Computed values

Mg2Mn2S3Se (R3m) by r2SCAN meta-GGA (remark: not the ground state) → hole conductivity effective mass (directional harmonic mean) 0.519 m0, largest single-site spin moment (m_max) 4.430 μ_B
KO3At (R3c) by DFT (PBEsol) → hole conductivity effective mass (directional harmonic mean) 0.193 m0, Hill shear modulus 19.81 GPa, Hill Young's modulus E_H 52.36 GPa, elastic constant C11 88.57 GPa, elastic constant C12 43.65 GPa, elastic constant C13 24.21 GPa
Na2SnGeCl6 (R3) by DFT (PBEsol) → hole conductivity effective mass (directional harmonic mean) 0.799 m0, Hill shear modulus 4.41 GPa, Hill Young's modulus E_H 11.46 GPa, maximum zone-centre vibrational frequency of the computational cell 267.2 cm⁻¹, mixing enthalpy with respect to R3c NaGeCl3 and R3c NaSnCl3 3.390 meV atom⁻¹, ν_H 0.300
SrThI6 (R-3) by PBEsol+SOC → hole conductivity effective mass (directional harmonic mean) 1.003 m0